First-principles data

At the r²SCAN-D4//rev-vdW-DF2 level, solid Ga(C5H7O3)3 (C5H7O3 has SMILES COC(=O)C=C(C)[O-]) (molecular crystal, space group P-1, 2 formula units per primitive cell, hypothetical packing copied from the Al analogue) (remark: the same calculation in rev-vdW-DF2 missed its lab check on differences between like compounds) shows a ΔH$_{sub}$(298 K) of 130.9 kJ/mol.